Calculated properties

hydroxylated monoclinic HfO₂(001) surface (7.6 bridging OH/nm²), surface O atom (bonded to 2 Hf, and to Hf of the adsorbate; 0.2 Å below the adsorbate-free surface's top heavy atom) beside the adsorbed product of the step O-H* + (O)2Hf(NMe2)2* → (O)3Hf(NMe2)* + HNMe2 (earlier: Hf(NMe2)4 binds at O-H and loses NMe2 as HNMe2, then the grafted group loses NMe2 as HNMe2 to another O-H), θ = 0.95 nm⁻² by r2SCAN on r2SCAN+rVV10 geometries (remark: the product may have lower forms) -> ground-state q_Bader(O) -1.32 e, Bader charge on O in the core-hole state, including the charge of the hole -0.80 e